Calculated properties

## rhombohedral LaAlO$_3$ [R$\bar{3}$c, #167], K interstitial
r²SCAN, against HSE06's band edges results
donor CTL below the CB minimum: 0.78 eV
min(E$_T$ − E$_V$, E$_C$ − E$_T$) for the deepest defect level: 0.78 eV

## ScGa3O6 [Cm], interstitial H
r²SCAN, against HSE06's band edges results
donor CTL below the CB minimum: 0.43 eV
acceptor level above the VBM: 4.17 eV
min(E$_T$ − E$_V$, E$_C$ − E$_T$) for the deepest defect level: 0.43 eV
defect formation energy of the +1 hydrogen interstitial at the valence band edge with respect to gaseous H$_2$: -2.13 eV

## Ba$_4$Sr$_4$Ca$_4$H$_5$F$_{19}$ [P$\bar{4}$2m, #111], Na on the Ca site
r²SCAN, against HSE06's band edges results
donor CTL below the CB minimum: 2.26 eV
acceptor level above the VBM: 2.50 eV
min(E$_T$ − E$_V$, E$_C$ − E$_T$) for the deepest defect level: 2.26 eV

## MgBe$_2$S$_3$ (magnesium beryllium sulfide) [R3m, #160], P on the S site
r²SCAN, against HSE06's band edges results
donor CTL below the CB minimum: 2.37 eV
min(E$_T$ − E$_V$, E$_C$ − E$_T$) for the deepest defect level: 1.63 eV
acceptor level above the VBM: 1.93 eV
classical energy barrier to non-radiative capture at the defect: 0.62 eV
acceptor-related photoluminescence band maximum ħω_max: 1.28 eV